DFT results

HSE06 hybrid DFT predicts that C35H30BrFN4O4 in P1 has a theoretical least direct gap of 3.25 eV and a theoretical band gap with spin-orbit coupling of 3.25 eV.
r2SCAN meta-GGA predicts that Y3ScSi2C in Immm has a field gradient Vzz (Sc) of -12.7 ×10²¹ V/m², a field gradient's asymmetry (Sc) of 0.02, a quadrupole coupling size (Sc) of 67.5 MHz, a highest NQR line (Sc) of 14.5 MHz, a field gradient Vzz (Si) of -1.81 ×10²¹ V/m² and a field gradient's asymmetry (Si) of 0.82.
r2SCAN meta-GGA predicts that LaMgPtAl in Amm2 has a mean Bader charge (La) of 1.32 e, a mean Bader charge (Mg) of 1.37 e, a mean Bader charge (Pt) of -3.35 e and a mean Bader charge (Al) of 0.66 e.
r2SCAN shifted to the HSE06 gap predicts that Rb2PtClF3 in Amm2 has a refractive index at long wavelengths of 1.62, an electronic permittivity of 2.64, a refractive index at 589 nm of 1.65, a birefringence at long wavelengths of 0.075, a birefringence at 589 nm of 0.082 and a Abbe number of 41.
r2SCAN+U shifted to the HSE06 gap predicts that Li2UF6 in P-31m has an onset of direct absorption at 1 per μm of 6.81 eV, a theoretical onset above band gap of 3.15 eV, an onset of direct absorption at 10 per μm of 6.99 eV, a direct absorption at 589 nm of 0.00 per μm and an efficiency of an ideal solar cell 0.5 μm thick by direct absorption of 0.0 %.
r2SCAN+U predicts that Cs4KPu3O12 in I4/m has an electrons per atom (filled shells, Pu 5f) of 4.8, a band centre from the valence band top (filled shells, Pu 5f) of -2.10 eV, an electrons per atom (filled shells, O 2p) of 4.6 and a band centre from the valence band top (filled shells, O 2p) of -2.35 eV.
HSE06 hybrid DFT predicts that Na3Gd2(BO3)3 in Amm2 has a theoretical band gap of 5.54 eV.
r2SCAN meta-GGA gives Mn2TaAl in P4/mmm an interband ε2 (0.5 eV) of 36, an interband ε2 (0.75 eV) of 35, an interband ε2 (1 eV) of 35, an interband ε2 (1.25 eV) of 27, an interband ε2 (1.5 eV) of 22 and an interband ε2 (2 eV) of 18.
r2SCAN meta-GGA gives Sc3PtSn3 in C2/m a volume of 22.2 Å³/atom.
r2SCAN meta-GGA gives Ca2LaYS4 in P2/m a mean Bader charge (Ca) of 1.45 e, a mean Bader charge (La) of 1.61 e, a mean Bader charge (Y) of 1.82 e and a mean Bader charge (S) of -1.59 e.
r2SCAN meta-GGA gives LaCu9Si4 in I4/mcm an absorption of a small sphere in water (400 to 700 nm) of 13 μm²/μm³ and an absorption of a small sphere in water (700 to 1350 nm) of 4.2 μm²/μm³.
r2SCAN meta-GGA predicts that Sc2Pt3Zn2 in C2/m has a width of hyperbolic range of 0.00 eV and a mean interband ε2 from 800 to 2500 nm of 31.